Simulation summary

## (11-22)-oriented CuSb surface (P6_3/mmc)
r2SCAN results
E_surf: 0.6 J/m²

## (107)-oriented Fe5Co4 surface (I4/mmm)
r2SCAN results
E_surf: 2.8 J/m²